First-principles data

Calculations on HgO (P3221) with G0W0 from r2SCAN (with r2SCAN's spin-orbit coupling added) yield a computed G0W0+SOC direct band gap of 2.66 eV and a computed G0W0+SOC direct–fundamental gap difference of 0.14 eV. Calculations on BaLu2O4 (Cmcm) with G0W0 from r2SCAN (with r2SCAN's spin-orbit coupling added) yield a computed G0W0+SOC direct band gap of 4.94 eV and a computed G0W0+SOC direct–fundamental gap difference of 0.09 eV.